Simulation summary

Pt7Ge2Si2 [P3m1, #156]
functional: PBEsol
E_form: -0.44 eV atom⁻¹

HgAuLu6 [Pm-3, #200]
functional: AM05
remark: doubtful: it includes the strain energy of another functional's geometry
E_form: -0.19 eV atom⁻¹

AlBNAs [Cm, #8]
functional: optB88-vdW
E_form: -0.39 eV atom⁻¹

Zn3GeO4 [Cm, #8]
functional: SevenNet-0 (machine-learned potential)
remark: doubtful: it includes the strain energy of another functional's geometry
E_form: -1.26 eV atom⁻¹

In5PAs2Sb2 [R3m, #160]
functional: PET-MAD-S 1.6 (machine-learned potential)
E_form: -0.29 eV atom⁻¹

magnetite (Fe3O4)
functional: r2SCAN
remark: not the ground state
E_form: -1.54 eV atom⁻¹
experiment: formation enthalpy -1118.4 kJ/mol (magnetite, α, 298 K)

Al3Ta [I4/mmm, #139]
functional: r2SCAN
remark: doubtful: it includes the strain energy of another functional's geometry
E_form: -0.28 eV atom⁻¹

NbGaO4 [P2/m, #10]
functional: PBEsol
remark: doubtful: it includes the strain energy of another functional's geometry
E_form: -2.11 eV atom⁻¹

PbCdSe2 [R3m]
functional: SevenNet-l3i5 (machine-learned potential)
E_form: -0.51 eV atom⁻¹

CuSnO2 [P4mm, #99]
functional: r²SCAN+D3(BJ)
E_form: -0.93 eV atom⁻¹

TaWS2Se2, sheet
functional: SevenNet-0 (machine-learned potential)
E_form: -0.85 eV atom⁻¹

Re3CuZn4 [Im-3m]
functional: LDA
remark: doubtful: it includes the strain energy of another functional's geometry
E_form: 0.47 eV atom⁻¹

Ge7Sn [P3m1, #156]
functional: LDA
E_form: 0.04 eV atom⁻¹

PbSiGe2 [P3m1, #156]
functional: PBE
E_form: 0.26 eV atom⁻¹

Nb7TaN8 [P2/m, #10]
functional: MACE-MPA-0 (machine-learned potential)
E_form: -0.95 eV atom⁻¹

MoCu2Al [F-43m]
functional: RPBE
E_form: 0.17 eV atom⁻¹

GaZnScO4 [R3m, #160]
functional: LDA
E_form: -2.70 eV atom⁻¹

MnNi4Ge3 [I4/mmm, #139]
functional: SevenNet-0 (machine-learned potential)
E_form: -0.12 eV atom⁻¹

Zr5MgBa4O15 [Cmmm, #65]
functional: PBEsol
remark: doubtful: it includes the strain energy of another functional's geometry
E_form: -3.36 eV atom⁻¹

Ge3Si2C [Cm, #8]
functional: PET-OMAD-S (machine-learned potential)
E_form: 0.36 eV atom⁻¹

Au3Co3Fe2 [Pmmm, #47]
functional: PBE
E_form: 0.14 eV atom⁻¹

MoB2 [P6_3/mmc, #194]
functional: r2SCAN
E_form: -0.44 eV atom⁻¹
experiment: MoB2 (phase not stated): formation enthalpy -23 kcal/mol, or -0.332 eV/atom (298 K)

Cu2CaBaO4 [Amm2, #38]
functional: MACE-MPA-0 (machine-learned potential)
E_form: -1.77 eV atom⁻¹

Ge3Si3N8 [R3, #146]
functional: LDA
remark: doubtful: it includes the strain energy of another functional's geometry
E_form: -0.89 eV atom⁻¹